Computed values

Formula & Space group & Case & Functional & Lowest optical phonon at the zone centre (negative if imaginary) [cm⁻¹] \\
\hline
Ca$_3$N$_2$ & P$\bar{3}$m1 & biaxially strained by -1.2% in the (10$\bar{1}$0) plane & SOGGA & 119.2 \\
CsVOBrCl$_3$ & P1 & - & DFT-PBEsol & 39.81 \\
C$_2$BrNO & P$\bar{1}$ & - & SevenNet-l3i5+D3(BJ) (machine-learned potential) & 22.13 \\
β-Sn$_3$N$_4$ & - & - & DFT-PBEsol & 35.38 \\